Computed values

Task: estimate the r²SCAN result for a substitutional Mg impurity at the Sb site (Mg$_{\mathrm{Sb}}$) (site 1 of 2) in a sheet of GST124 (1 in every 8 substituted).
Answer: lattice constant a 4.227 Å, height between the outermost atoms 11.10 Å, mean distance from the doped site to its 6 nearest neighbours 2.984 Å and change in area per atom -0.813 %

Q: What does PBE+D3(BJ) give for FeTaSe$_{4}$ [Cm]?
A: The lattice constant a is 12.64 Å, the lattice constant b is 3.382 Å, the lattice constant c is 5.596 Å, the density is 7.756 g/cm³, the mean distance to the nearest neighbour is 2.441 Å and the β of the conventional cell is 98.48 °.

Task: estimate the GGA-PBE result for C substituting for N (next to 3 Sc and 3 Y) in YScAlN3 [P3m1] (1 in 12).
Answer: lattice constant a 3.215 Å, lattice constant c 7.820 Å, mean distance from the doped site to its 6 nearest neighbours 2.341 Å and change in volume per atom 0.967 %

Task: estimate the GGA-PBE result for Sb substituting for Si (site 1 of 5) in Ge3Si5 [P3m1] (under -3% of biaxial strain in the (0001) plane, 1 in 20).
Answer: lattice constant a 3.809 Å, lattice constant c 13.18 Å, mean distance from the doped site to its 4 nearest neighbours 2.579 Å and change in volume per atom 0.988 %

Q: What does GGA-PBEsol give for a substitutional Cr impurity at the Mn site (Cr$_{\mathrm{Mn}}$) (site 2 of 2) in TiMn$_{2}$ Laves phase (with 12.5% chromium)?
A: The lattice constant a is 4.704 Å, the lattice constant c is 7.690 Å, the mean distance from the doped site to its 6 nearest neighbours is 2.382 Å and the change in volume per atom is 0.892 %.

Task: estimate the GGA-PBE result for a substitutional Ga impurity at the Ge site (Ga$_{\mathrm{Ge}}$) in ZnIn$_{2}$GeO$_{6}$ [R$\bar{3}$] (1 in every 4 substituted).
Answer: lattice constant a 5.423 Å, lattice constant c 13.78 Å, mean distance from the doped site to its 6 nearest neighbours 2.015 Å and change in volume per atom 0.693 %

Task: estimate the GGA-PBE result for a substitutional Sn impurity at the Sb site (Sn$_{\mathrm{Sb}}$) in TaSbO$_{5}$ [Pm] (1 in every 4 substituted).
Answer: lattice constant a 3.906 Å, lattice constant b 3.891 Å, lattice constant c 6.879 Å, mean distance from the doped site to its 6 nearest neighbours 2.063 Å and change in volume per atom 1.385 %

Task: estimate the GGA-PBEsol result for ordered Zr$_{0.5}$Ti$_{0.5}$N [P$\bar{6}$m2].
Answer: lattice constant a 3.046 Å, lattice constant c 5.254 Å, density 6.571 g/cm³, mean distance to the nearest neighbour 2.175 Å and shortest distance between two atoms 2.154 Å

Q: What does GGA-PBE give for a substitutional Cu impurity at the Cd site (Cu$_{\mathrm{Cd}}$) in alpha-cadmium sulfate [Pmn2$_{1}$] (1 in every 4 substituted)?
A: The lattice constant a is 6.451 Å, the lattice constant b is 4.954 Å, the lattice constant c is 4.968 Å, the mean distance from the doped site to its 6 nearest neighbours is 2.281 Å and the change in volume per atom is 0.427 %.

Task: estimate the r²SCAN result for In substituting for Si in Ge3Si [P-1] (1 in 8).
Answer: lattice constant a 3.996 Å, lattice constant b 6.912 Å, lattice constant c 6.894 Å, mean distance from the doped site to its 4 nearest neighbours 2.563 Å and change in volume per atom 1.908 %

Q: What does r²SCAN give for ordered Hf$_{0.5}$Ti$_{0.5}$O$_{2}$ [Pc]?
A: The lattice constant a is 4.836 Å, the lattice constant b is 5.322 Å and the lattice constant c is 4.995 Å.

Q: What does GGA-PBEsol give for ordered Ge$_{0.25}$Si$_{0.75}$ [C2/m]?
A: The lattice constant a is 12.88 Å, the lattice constant b is 3.891 Å, the lattice constant c is 6.731 Å, the density is 3.137 g/cm³, the mean distance to the nearest neighbour is 2.364 Å and the β of the conventional cell is 100.0 °.

Task: estimate the GGA-PBE result for ordered Sn$_{1.5}$Si$_{7.5}$Ge$_{8}$Sb [R3m] (two widely spaced dopants).
Answer: lattice constant a 12.24 Å, lattice constant c 19.74 Å and shortest distance between the two Sb atoms 6.509 Å

Task: estimate the GGA-PBEsol result for Mo substituting for Ru in Ru2CoNiAl4 [R-3m] (1 in 8).
Answer: lattice constant a 4.131 Å, lattice constant c 20.22 Å, mean distance from the doped site to its 8 nearest neighbours 2.565 Å and change in volume per atom 0.999 %

Task: estimate the GGA-PBE result for silicon carbide [I$\bar{4}$m2] (+1% biaxial strain in the (001) plane).
Answer: lattice constant a 3.133 Å and lattice constant c 4.345 Å

Q: What does GGA-PBE give for C substituting for N in Al2NP [P3m1] (1 in 9)?
A: The lattice constant a is 3.458 Å, the lattice constant c is 5.882 Å, the mean distance from the doped site to its 4 nearest neighbours is 2.013 Å and the change in volume per atom is -0.132 %.

Q: What does GGA-PBEsol give for ordered Ba$_{0.25}$Sr$_{0.75}$F$_{2}$ [R$\bar{3}$m]?
A: The lattice constant a is 4.148 Å and the lattice constant c is 40.60 Å.

Q: What does GGA-PBE give for Na$_{6}$SiTe [P$\bar{6}$m2]?
A: The lattice constant a is 5.302 Å, the lattice constant c is 9.557 Å, the density is 2.096 g/cm³, the mean distance to the nearest neighbour is 2.948 Å and the shortest distance between two atoms is 2.875 Å.

Q: What does GGA-PBEsol give for Ga$_{3}$NPAs [Cm]?
A: The lattice constant a is 12.22 Å, the lattice constant b is 3.674 Å, the lattice constant c is 5.150 Å and the β of the conventional cell is 114.9 °.

Task: estimate the GGA-PBEsol result for IrCoAl2 [Fm-3m].
Answer: lattice constant a 5.840 Å, density 10.17 g/cm³, mean distance to the nearest neighbour 2.529 Å and shortest distance between two atoms 2.529 Å

Task: estimate the GGA-PBE result for Ti$_{3}$B$_{2}$Si [P6$_{3}$/mmc].
Answer: lattice constant a 3.148 Å and lattice constant c 18.40 Å

Q: What does LDA give for ordered Sn$_{0.1}$Si$_{0.4}$Ge$_{0.5}$ [I$\bar{4}$]?
A: The lattice constant a is 8.864 Å and the lattice constant c is 5.615 Å.

Task: estimate the GGA-PBEsol result for sodium gallate [R$\bar{3}$m].
Answer: lattice constant a 2.990 Å and lattice constant c 16.02 Å

Task: estimate the PBE+D3(BJ) result for a substitutional Bi impurity at the Se site (Bi$_{\mathrm{Se}}$) (next to 3 Mo) in TaMoS$_{2}$Se$_{2}$ [P3m1] (1 in every 8 substituted).
Answer: lattice constant a 3.301 Å, lattice constant c 12.44 Å, mean distance from the doped site to its 3 nearest neighbours 2.891 Å and change in volume per atom 1.391 %